formula	symmetry	method	result
Au₂AlSn₂	Cmc2₁	DFT-r2SCAN	gold 5d occupation number per atom 9.6; mean energy of the filled gold 5d states measured from the Fermi level -5.15 eV; aluminum 3p occupation number per atom 2.2; mean energy of the filled aluminum 3p states measured from the Fermi level -3.54 eV; tin 5s occupation number per atom 1.6; mean energy of the filled tin 5s states measured from the Fermi level -7.05 eV
LaRhSbO6	P312	DFT-r2SCAN	antimony 5s occupation number per atom 0.7; occupied Sb 5s band centre relative to the VBM -8.44 eV; antimony 5p occupation number per atom 1.0; occupied Sb 5p band centre relative to the VBM -5.45 eV; oxygen 2p occupation number per atom 4.9; occupied O 2p band centre relative to the VBM -3.40 eV
orthorhombic gadolinium aluminate	-	DFT-r2SCAN	gadolinium 5d occupation number per atom 1.2; occupied Gd 5d band centre relative to the VBM -2.57 eV; gadolinium 4f occupation number per atom 7.1; occupied Gd 4f band centre relative to the VBM -2.23 eV; aluminum 3p occupation number per atom 0.7; occupied Al 3p band centre relative to the VBM -3.74 eV
CsScVF₆	Imma	r2SCAN+U	fluorine 2p occupation number per atom 5.7; occupied F 2p band centre relative to the VBM -6.92 eV
U₂RhC₂	I4/mmm	DFT-r2SCAN	uranium 6d occupation number per atom 2.6; uranium 5f occupation number per atom 2.7; mean energy of the filled uranium 5f states measured from the Fermi level -1.17 eV; rhodium 4d occupation number per atom 8.1; mean energy of the filled rhodium 4d states measured from the Fermi level -2.94 eV; carbon 2p occupation number per atom 2.9
Pd₂PtGe₂	Cmc2₁	DFT-r2SCAN	germanium 4p occupation number per atom 2.7; mean energy of the filled germanium 4p states measured from the Fermi level -4.17 eV
YbBi₂	Cmcm	r2SCAN+rVV10	ytterbium 5d occupation number per atom 1.9; ytterbium 4f occupation number per atom 13.8; mean energy of the filled ytterbium 4f states measured from the Fermi level -0.42 eV; bismuth 6s occupation number per atom 1.7; mean energy of the filled bismuth 6s states measured from the Fermi level -11.05 eV; bismuth 6p occupation number per atom 3.2
tantalum ditelluride (TaTe₂)	R3m	r2SCAN+rVV10	tantalum 5d occupation number per atom 4.0; occupied Ta 5d band centre relative to the VBM -2.31 eV; tellurium 5s occupation number per atom 1.8; occupied Te 5s band centre relative to the VBM -11.12 eV; tellurium 5p occupation number per atom 4.2; occupied Te 5p band centre relative to the VBM -2.77 eV
Co₃TeO₈	R3̄m	r2SCAN+U+rVV10	cobalt 3d occupation number per atom 7.1; mean energy of the filled cobalt 3d states measured from the Fermi level -2.88 eV; tellurium 5s occupation number per atom 0.8; mean energy of the filled tellurium 5s states measured from the Fermi level -10.26 eV; tellurium 5p occupation number per atom 1.2; mean energy of the filled tellurium 5p states measured from the Fermi level -6.49 eV
Ra₂CaRuO₆	Fm3̄m	DFT-r2SCAN	ruthenium 4d occupation number per atom 5.4; mean energy of the filled ruthenium 4d states measured from the Fermi level -4.76 eV; oxygen 2p occupation number per atom 5.1; mean energy of the filled oxygen 2p states measured from the Fermi level -2.50 eV
FeOsTe₄	P2/m	DFT-r2SCAN	tellurium 5p occupation number per atom 4.1; occupied Te 5p band centre relative to the VBM -3.95 eV
ScHfRhZn	P4mm	DFT-r2SCAN	zinc 3d occupation number per atom 9.9; mean energy of the filled zinc 3d states measured from the Fermi level -7.33 eV
C5H8O3S	P-1	r2SCAN+rVV10	carbon 2p occupation number per atom 2.9; occupied C 2p band centre relative to the VBM -4.87 eV; hydrogen 1s occupation number per atom 0.7; occupied H 1s band centre relative to the VBM -5.01 eV; oxygen 2p occupation number per atom 4.7; occupied O 2p band centre relative to the VBM -3.32 eV
RbGd2Ag3Te5	Cmcm	r2SCAN+rVV10	rubidium 4p occupation number per atom 6.0; occupied Rb 4p band centre relative to the VBM -11.42 eV; silver 4d occupation number per atom 9.9; occupied Ag 4d band centre relative to the VBM -4.35 eV; gadolinium 5d occupation number per atom 2.0; gadolinium 4f occupation number per atom 7.1
Ba3SrBiO6	R-3	DFT-r2SCAN	barium 5p occupation number per atom 5.9; occupied Ba 5p band centre relative to the VBM -12.24 eV; bismuth 6s occupation number per atom 1.4; occupied Bi 6s band centre relative to the VBM -9.56 eV; bismuth 6p occupation number per atom 1.3; occupied Bi 6p band centre relative to the VBM -4.32 eV
ZnVSF₅	P1̄	r2SCAN+U	zinc 3d occupation number per atom 9.9; occupied Zn 3d band centre relative to the VBM -5.55 eV; vanadium 3d occupation number per atom 2.8; occupied V 3d band centre relative to the VBM -3.51 eV; sulfur 3p occupation number per atom 4.2; occupied S 3p band centre relative to the VBM -2.72 eV
Cs₂TaSI₅	I4mm	r2SCAN+rVV10	cesium 5p occupation number per atom 6.0; occupied Cs 5p band centre relative to the VBM -7.71 eV; tantalum 5d occupation number per atom 3.6; sulfur 3p occupation number per atom 4.5; occupied S 3p band centre relative to the VBM -2.23 eV; iodine 5p occupation number per atom 5.4
ordered Cs₁.₅Na₀.₅AuAs	Pm	r2SCAN+rVV10	arsenic 4p occupation number per atom 4.4; occupied As 4p band centre relative to the VBM -1.57 eV
ordered Cd₀.₂₅Zn₀.₇₅Al₂S₄	R3m	DFT-r2SCAN	cadmium 4d occupation number per atom 10; occupied Cd 4d band centre relative to the VBM -7.72 eV; zinc 3d occupation number per atom 10; occupied Zn 3d band centre relative to the VBM -6.13 eV; aluminum 3p occupation number per atom 1.7; sulfur 3p occupation number per atom 4.8
Ba8Sb5H	I-4	r2SCAN+rVV10	barium 5p occupation number per atom 6.0; occupied Ba 5p band centre relative to the VBM -13.49 eV; antimony 5s occupation number per atom 1.8; occupied Sb 5s band centre relative to the VBM -7.70 eV; antimony 5p occupation number per atom 5.0; occupied Sb 5p band centre relative to the VBM -0.90 eV
Ir2InB2	I4/mmm	DFT-r2SCAN	iridium 5d occupation number per atom 7.8; mean energy of the filled iridium 5d states measured from the Fermi level -4.13 eV; indium 5s occupation number per atom 1.0; mean energy of the filled indium 5s states measured from the Fermi level -7.39 eV; indium 5p occupation number per atom 2.3; mean energy of the filled indium 5p states measured from the Fermi level -4.62 eV
Tl₃S₅	P1̄	r2SCAN+rVV10	thallium 6s occupation number per atom 1.9; occupied Tl 6s band centre relative to the VBM -5.05 eV; thallium 6p occupation number per atom 0.9; sulfur 3p occupation number per atom 4.2; occupied S 3p band centre relative to the VBM -3.82 eV
ordered Ba₀.₅Sr₀.₅Ag	Amm2	DFT-r2SCAN	barium 5p occupation number per atom 6.0; mean energy of the filled barium 5p states measured from the Fermi level -14.36 eV; silver 4d occupation number per atom 9.9; mean energy of the filled silver 4d states measured from the Fermi level -5.00 eV
CsMoF₆	Immm	r2SCAN+U	cesium 5p occupation number per atom 6.0; occupied Cs 5p band centre relative to the VBM -6.40 eV; molybdenum 4d occupation number per atom 3.1; occupied Mo 4d band centre relative to the VBM -5.41 eV; fluorine 2p occupation number per atom 5.5; occupied F 2p band centre relative to the VBM -4.24 eV